Sr2PbS3 (C2/c) by BLYP -> calculated energy gap 2.7 eV
La3CoBi (I4/mcm), (100) facet, 7.4 Å thin film by PBEsol -> calculated energy gap 0.0 eV
BaPbZr2O6 (R3) by r2SCANh -> calculated energy gap 4.3 eV
Fr2SnI4 (I4/mmm) by HISS+SOC -> calculated energy gap 1.2 eV
gamma-TeO2 by r2SCAN+D4 -> calculated energy gap 3.5 eV [measured: TeO2 (α, P41212): optical gap = 3.75 eV]
Ir2PdGa3 (P4/mmm), (101) facet, 5.6 Å thin film by HSE06 -> calculated energy gap 0.0 eV
Sc5Bi4Se, (001)-oriented film, ~15 Å thick, indexed on the ordered crystal's axes by PBEsol -> calculated energy gap 0.0 eV
Nb2CoRh (C2/m) by HSE12s+SOC -> calculated energy gap 0.0 eV
Sr4ZnIn, (110)-oriented film, approximately 8 Å thick, with Al on the outermost In sites by HSE12+SOC -> calculated energy gap 0.0 eV
Y3MgZnGa (Cm) by OFR2 -> calculated energy gap 0.0 eV
Cr2Ag2SbS6 (C2/m) by PBEsol -> calculated energy gap 0.3 eV
Ba2Hf3O8 (C2/m) by PBEsol -> calculated energy gap 4.1 eV
Hf2Ti2NiPd (Pmn2_1) by PBEsol -> calculated energy gap 0.0 eV
LaTlSeTe (R3m), (11-20) surface, 6.7 Å film by HSE12s+SOC -> calculated energy gap 1.4 eV
Ag8Al (I4/mmm), (001) facet, 6.1 Å thin film by r2SCAN+SOC -> calculated energy gap 0.0 eV
MgZr2Au3 (P4/mmm), (101) facet, 11.9 Å thin film by PBEsol -> calculated energy gap 0.0 eV
LaYAg2 (P4/mmm), (110) surface, 10.3 Å film by HSE06 -> calculated energy gap 0.0 eV
Zr3O (P6_322), (11-20) facet, 5.6 Å thin film by HSE06 -> calculated energy gap 0.0 eV
CsYMnBr6 (P312), (11-20) facet, 7.0 Å thin film by LDA -> calculated energy gap 2.3 eV
V5Co (Cmmm), (010) facet, 12.2 Å thin film by HSE06 -> calculated energy gap 0.0 eV
ordered Mg0.25Zn0.75Se0.25Te0.75 (Cm), (010) facet, 4.3 Å thin film by HSE06 -> calculated energy gap 3.6 eV
MnCuSn2S6 (Pm) by HSE06 -> calculated energy gap 0.0 eV
Y4AlCl5 (C2/m), (010) facet, 3.7 Å thin film by HSE06 -> calculated energy gap 0.5 eV
PuB12 (Fm-3m), (001) facet, 7.4 Å thin film by PBEsol -> calculated energy gap 0.0 eV